Computed values

Zr2Ta2NbAl15 [I4mm, #107] | r2SCAN meta-GGA | magnetization M: 0.00 Bohr magnetons per atom
Ir(111) deposited on CaWO4(001) | r2SCAN+rVV10 (remark: this method failed a lab check: a work of adhesion's change between two substrates) | interfacial cleavage energy: 0.660 J/m2 | work of adhesion (capped at twice the metal surface energy): 0.655 J/m2 | equilibrium contact angle: 141 degrees